First-principles data

Q: What does HISS give for a molecule of O2 occupying an interstice of the amorphous InGaZnO4 network (adjacent to a void, where the 0 charge state is a spin-triplet O2 molecule with one O coordinated to In at 2.63 Å and the other to no cation) (remark: a learned potential made the glass; not checked against measurements, and a related check on crystals missed; one site in one model)?
A: The transition level below conduction band (0/-2) is 0.72 eV, the transition level below conduction band (0/-1) is 0.62 eV and the transition level below conduction band (-1/-2) is 0.81 eV.

Q: What does HSE06 (relaxed in HSE06) give for a substitutional nitrogen impurity (N_O) in amorphous In-Ga-Zn-O of composition In:Ga:Zn = 1:3:2 (O site originally coordinated by Ga (1.87 Å) and two In (2.07 and 2.07 Å)) (remark: a learned potential made the glass; not checked against measurements, and a related check on crystals missed; one site in one model)?
A: The transition level below conduction band (+1/0) is 1.95 eV, the transition level below conduction band (0/-1) is 0.65 eV, the transition level above valence band (+1/-1) is 1.58 eV, the transition level above valence band (+1/0) is 0.93 eV and the transition level above valence band (0/-1) is 2.23 eV.

Q: What does DD-PBE0 give for a substitutional nitrogen impurity (N_O) in amorphous In-Ga-Zn-O of composition In:Ga:Zn = 2:3:1 (in place of an O atom that had two Ga neighbors at 1.85 and 2.02 Å and one In neighbor at 2.09 Å) (remark: a learned potential made the glass; not checked against measurements, and a related check on crystals missed; a single hole may be bound too weakly; one site in one model; includes a lasting rearrangement of the glass)?
A: The transition level below conduction band (0/-1) is 1.15 eV and the transition level above valence band (0/-1) is 2.54 eV.

Q: What does r2SCAN give for a substitutional nitrogen impurity (N_O) in amorphous In-Ga-Zn-O of composition In:Ga:Zn = 2:2:1 (O site originally coordinated by Ga (1.89 Å) and two In (2.08 and 2.09 Å)) (remark: a learned potential made the glass; not checked against measurements, and a related check on crystals missed; a single hole may be bound too weakly; one site in one model)?
A: The transition level below conduction band (+1/0) is -0.04 eV, the transition level below conduction band (0/-1) is 0.82 eV, the transition level above valence band (+1/0) is 1.52 eV and the transition level above valence band (0/-1) is 0.66 eV.

Q: What does HSE06 give for V_O in amorphous Ga-Zn-O (Ga:Zn = 1:5 at. ratio) (model 2 (150 atoms/cell)) (remark: a learned potential made the glass; not checked against measurements; the RPA puts such levels lower in energy; corrected for the glass's own relaxation)?
A: The transition level below conduction band (+2/0, between each charge's most stable site) is 0.15 eV.

Q: What does DD-PBE0 give for O interstitial in 1:1:4 (In:Ga:Zn) amorphous In-Ga-Zn oxide (site geometry at q = 0: peroxide, O(1)–Zn 2.00 Å, O(1)–In 2.23 Å, O(2)–Zn 1.97, 1.98 Å) (remark: a learned potential made the glass; not checked against measurements, and a related check on crystals missed; a single hole may be bound too weakly; one site in one model; includes a lasting rearrangement of the glass; a lower form of another sort isn't counted)?
A: The transition level below conduction band (0/-1) is 1.10 eV, the transition level below conduction band (-1/-2) is 1.72 eV, the transition level above valence band (0/-1) is 2.20 eV and the transition level above valence band (-1/-2) is 1.58 eV.

Q: What does DD-PBE0 give for a substitutional nitrogen impurity (N_O) in amorphous In-Ga-Zn-O of composition In:Ga:Zn = 1:4:1 (in place of an O atom that had two Ga neighbors at 1.81 and 1.91 Å and one In neighbor at 2.12 Å) (remark: a learned potential made the glass; not checked against measurements, and a related check on crystals missed; one site in one model)?
A: The transition level below conduction band (+1/-1) is 1.55 eV and the transition level above valence band (+1/-1) is 2.36 eV.

Task: estimate the HISS result for an O vacancy in amorphous In-Ga oxide (In:Ga = 1:1) (180-atom sample no. 1) (remark: a learned potential made the glass; not checked against measurements; corrected for the glass's own relaxation).
Answer: transition level below conduction band (+2/0, between each charge's most stable site) -0.08 eV

Task: estimate the r2SCAN+rVV10 result for Pb_B in free-standing monolayer h-BN (remark: the conduction band edge is a weakly bound state; such values missed their lab check).
Answer: transition level below conduction band (+1/0) 5.52 eV and transition level below conduction band (0/-1) 3.51 eV